the gas-phase abstraction Ni(EtCp)2 + CH3 → Ni(cyclo[C(CH2CH2)CHCHCHCH])(EtCp) + CH4 was studied in r²SCAN-D4//ωB97X-D3(BJ) (remark: the same calculation in ωB97M-V missed its lab check on activation energies; spin-contaminated), where its activation enthalpy at 298 K (from separated reactants, doublet path) equals 38.9 kJ/mol.
Within r2SCAN, an O atom (bonded to 4 Zn; to 3 Zn without the defect; 2.62 Å from the defect) at an O vacancy with one H 2.2 Å away (charge -1; as H on metal; the missing O was bonded to 2 In and 1 Zn; the metals nearest to the vacant site are Zn at 1.7 Å, In at 1.7 Å, In at 1.9 Å, Zn at 3.1 Å and Zn at 3.5 Å) in amorphous In-Zn-O with In:Zn = 1:1 (remark: such values missed their lab check; a learned potential made the glass; it may ionize in a larger cell; metals trap two of the electrons, and in HSE06 such forms are almost never as stable as charge +1) is found to have a quadrupole coupling C_Q of ¹⁷O of 3.49 MHz and a field-gradient asymmetry η of 0.84.
An F atom (bonded to Mo, and to Ga of the surface; one of 3 alike) of intact adsorbed MoF6 on hydroxylated (010) surface of β-Ga2O3 with OH densities of 5.8 nm⁻² (terminal) and 5.8 nm⁻² (bridging) (coverage 0.73 per nm²) was studied in r²SCAN on r²SCAN+rVV10 geometries (remark: at best metastable, as a reacted form is lower; a bond of the surface opens), where its Bader charge of F (ground state) equals -0.68 e, its Bader charge of F (with the core hole, counting its charge) equals -0.01 e, its adsorbate's gain of Bader electrons with the core hole (which overstates the charge transfer) equals 0.27 and its range of the initial-state F 1s shifts over the like atoms (highest less lowest) equals 0.65 eV.
Pt diffusion by exchange with a vacancy in RuSi (No. 221) (on Si's site, paired with a vacancy of Si, rich limits set by the pure elements or spontaneous vacancies, ignoring other compounds) was studied in PBEsol on r²SCAN geometries (remark: the same calculation in r2SCAN missed its lab check; an upper bound; diffusion in real samples may be far faster), where its activation energy of diffusion with equilibrium vacancies (Ru-rich) equals 2.67 eV and its activation energy of diffusion with equilibrium vacancies (Si-rich) equals 3.59 eV.
V_N near the SiO2/GaN(1-100) interface (1.7 Å into the GaN from interface 1, at a site bonded to 4 Ga) was studied in HISS (remark: one site in one model; includes a wider rearrangement of the stack; the same calculation in HSE06 missed its lab check), where its effective correlation energy U (charge -1) equals 1.38 eV and its effective correlation energy U (charge -2) equals 0.13 eV.
Within transition-state theory on RPBE//r²SCAN+rVV10, the etch step (*O)SiF3 + H2O(g) → *OH + SiF3(OH)(g) (H2O breaking the last Si-O back bond; once the site has reacted with 1 HF) on α-quartz SiO2(0001) with 9.7 F per nm² (1.44 nm² cell) (remark: r2SCAN+rVV10 missed its lab check on barriers) is found to have a log10 of the rate of crossing the barrier in s⁻¹ (from the gas at 1 Torr, per free site, 25 °C) of -21.3, a log10 of the rate of crossing the barrier in s⁻¹ (from the gas at 1 Torr, per free site, 250 °C) of -11.6 and a log10 of the rate of crossing the barrier in s⁻¹ (from the gas at 1 Torr, per free site, 600 °C) of -6.2.
Within rev-vdW-DF2, Si2Cl6 adsorbed on Mo/Si-terminated tetragonal MoSi2(110) (remark: this method missed its lab check) is found to have an adsorption energy (negative if bound) of -2.11 eV and a formation energy (against HCl(g), SiH4(g) and H2(g)) of -6.85 eV.
An In atom (bonded to 6 O; 3.72 Å from the defect) at an O vacancy (charge +2; the missing O was bonded to 3 In and 1 Ga; nearest metals In at 2.4 Å, Ga at 2.5 Å, In at 2.5 Å, In at 2.6 Å and Ga at 3.3 Å) in amorphous In-Ga oxide (In:Ga = 2:1) was studied in r2SCAN (remark: not checked against measurements; a learned potential made the glass; includes a lasting rearrangement of the glass; without the cell's charged background, about 0.2 eV higher per unit of positive charge; with the core hole its sign may differ), where its initial-state In 1s binding-energy shift (relative to its element's mean in the defect-free film) equals 0.23 eV and its initial-state In 1s binding-energy shift (relative to the same atom without the defect) equals -0.21 eV.
the gas-phase dissociative ionization e⁻ + SiMe3(hfac) → SiMe2(hfac)⁺ + CH3 + 2 e⁻ (hfac: hexafluoroacetylacetonato) was studied in PBE0-D3(BJ)//ωB97X-D3(BJ) (remark: not checked against measurements), where its thermochemical threshold energy at 0 K equals 8.47 eV.
Substitutional O on the S site at a perfect screw dislocation in ZnS (No. 216) (Burgers vector 1/2⟨110⟩, line along ⟨110⟩, core structure: shuffle set, in the middle of a six-membered ring, one defect per 15.2 Å of line) was studied in r2SCAN, where its distance from O to its nearest atom (at the core, charge 0) equals 1.84 Å, its Löwdin charge of O (at the core, charge 0) equals -1.27 e, its distance of its best site from the core's centre (charge 0) equals 1.9 Å and its excess Voronoi volume of its best site in the clean core (charge 0) equals 0.5 %.
The Mg(Ti)–H(i) pair in tetragonal SrTiO3 (No. 140) (charge 0, spin 1/2, about C1 symmetry) was studied in r²SCAN on HSE06 geometries (remark: this charge is never the stable one; some of the distortion may be the host's own), where its net spin on all the H atoms equals 0.00 electrons, its net spin on all the Mg atoms equals 0.00 electrons, its net spin on all the O atoms equals 1.08 electrons, its net spin on all the Sr atoms equals -0.01 electrons and its net spin on all the Ti atoms equals -0.06 electrons.
Within HSE06, the Be(Al)–Sc(Al) pair in wurtzite AlN (No. 186) (charge 0, spin 1/2, about C1 symmetry, nucleus: Al with 4 N at 1.87 to 1.90 Å, 1.88 Å from the atom with the most spin, the lower in isotropic coupling's size of 2 such) (remark: the isotropic part lacks core polarization) is found to have an isotropic ²⁷Al hyperfine coupling a of -27.6 MHz and an axial ²⁷Al hyperfine coupling b (A∥ = a + 2b) of 1.08 MHz.
aqueous [As(C2O4)(OH)2]⁻ (seesaw, singlet, ligand bound by 2 carboxyl O; ligand, in any protonation state: oxalate) was studied in ωB97M-V/SMD//B3LYP-D4 with no outer waters, where its HOMO energy equals -9.544 eV, its LUMO energy (may be a diffuse state) equals 1.033 eV, its continuum solvation energy equals -298.1 kJ/mol and its dipole moment (about the center of mass) equals 14.29 D.
O vacancy with added H near the amorphous Al2O3/amorphous InGaZnO4 interface (0.4 Å into the amorphous Al2O3 from interface 2) was studied in r2SCAN (remark: one site in one model; one charge is only metastable; the passivant doesn't stay bonded at the defect; the defect moves or rebonds away from this site; includes a wider rearrangement of the stack; an unsure charge correction; its depth differs with its charge; the same calculation in HSE06 missed its lab check), where its transition level above valence band of amorphous InGaZnO4 (+3/+2) equals 4.00 eV and its transition level above valence band of amorphous InGaZnO4 (+3/+1) equals 2.65 eV.
Within r2SCAN, Al on Ge's site next to interstitial H in α-quartz GeO2 (P3121) (charge 0, atom: O with 1 Ge at 1.71 Å and 1 Al at 1.73 Å, 1.7 Å from the defect) is found to have a Bader charge of O (ground state) of -1.41 e and a change in the Bader charge of O (from the perfect crystal) of -0.15 e.
Within PBEsol, monoclinic (P21/c) Hf0.5Zr0.5O2 with Sr on 3.12% of the cation sites and compensating vacancies on 1.56% of the O sites (clamped to the polar phase's (001) plane at +1% biaxial strain, in its own lowest orientation, one quasi-random Zr16Hf15SrO63 cell) (remark: not checked against measurements) is found to have an energy relative to the polar Pca21 film of -41.2 meV per formula unit.
Within r²SCAN+rVV10, the band of the Hf-O stretch of O bonded to Hf and Si (mixed with the bend of SiH bonded to Hf and two O; the lower in wavenumber of 2 such; one mode per cell) at the reacting site after the step O-H* + SiH3(NSi2H6) → O-SiH3* + disilazane on (-111) facet of monoclinic HfO2 hydroxylated to 2.3 terminal and 2.3 bridging OH sites per nm² (1.3 nm² cell) (remark: the product may have lower forms) is found to have a mean length of the stretching bonds of 2.029 Å and a Cartesian force constant between the bond's two atoms (along the bond) of 11.4 eV/Å².
Within PBEsol (partly with r²SCAN force constants) + T-matrix and Boltzmann transport, the Cr(Ga) defect in ZnInGaO4 (No. 160) (ordered model, charge +1, 2 unpaired electrons, no free-carrier scattering, 1e20 defects/cm³) (remark: the same calculation in r2SCAN missed its lab check on dopants that give free carriers; leaves out scattering by the defect's spin or reorientation; the real, disordered material conducts heat much less well) is found to have a mean phonon-defect scattering rate from the mass change alone (1.5 THz) of 0.037 ns⁻¹.
Within r2SCAN, a Zn atom (bonded to 4 O; 2.97 Å from the defect) at interstitial H (charge +1; as a hydroxyl; nearest metals Zn at 2.4 Å, Zn at 2.4 Å, Zn at 2.5 Å, Ga at 2.6 Å and Zn at 2.6 Å) in amorphous In-Ga-Zn oxide (In:Ga:Zn = 1:3:6) (remark: not checked against measurements; a learned potential made the glass; without the cell's charged background, about 0.2 eV higher per unit of positive charge; with the core hole its sign may differ) is found to have an initial-state Zn 1s binding-energy shift (relative to its element's mean in the defect-free film) of 0.08 eV and an initial-state Zn 1s binding-energy shift (relative to the same atom without the defect) of -0.17 eV.
Within r2SCAN, Cu_i at the P core of the Lomer edge dislocation in InP (No. 216) (Burgers vector 1/2⟨110⟩, line along ⟨110⟩, glide plane (001), core structure: 5/7 ring, one defect per 16.7 Å of line) (remark: the crystal between the cell's cores is strongly sheared) is found to have a distance from Cu to its nearest atom (in the bulk, charge +1) of 2.38 Å and a Löwdin charge of Cu (in the bulk, charge +1) of 0.81 e.
amorphous indium tungsten oxide (In:W = 14:1 in atomic ratio) with interstitial hydrogen (156-atom sample no. 6, Fermi level at the conduction band minimum, against ½H2) was studied in HSE06 (remark: a learned potential made the glass; the activation energy is too high, to judge by measurements on In-Ga-Zn oxides), where its lowest formation energy plus long-range migration barrier (charge +1) equals -0.07 eV.
Se on Si's site next to interstitial Cl in diamond cubic Si (Fd-3m) (net spin 0 μB at charge +1 and 1 μB at charge 0) was studied in HISS (remark: it has rearranged away from the named sites; depends on the cell's size; such values missed their lab check), where its vertical photoionization energy (electron release from charge 0) equals 0.08 eV, its vertical emission energy if radiative (hole capture at charge 0) equals 1.35 eV and its vertical photoionization energy (hole release from charge +1) equals 1.38 eV.
ruthenium grain-boundary diffusion along the CSL Σ5 (210)[001] symmetric tilt boundary in face-centred cubic rhodium was studied in RPBE (remark: the same calculation in r2SCAN missed its lab check; not relaxed in its magnetic state), where its activation energy in the easiest direction minus the bulk's equals -1.79 eV and its activation energy in the easiest direction minus the bulk's, plus the segregation energy equals -1.84 eV.
Within RPBE, an ordered alloy formed by replacing 1 out of every 16 Mo atoms with Ru in Mo (No. 229) (neutral Mo15Ru cell of symmetry Pm-3m, in tension along [100], other stresses relaxed) (remark: not checked against measurements; earlier instabilities weren't tested) is found to have an ideal tensile strength (first peak of the true stress) of 23.6 GPa, an engineering tensile strain at the peak stress of 12.5 % and a change in the ideal tensile strength from the pure host's of -13.9 %.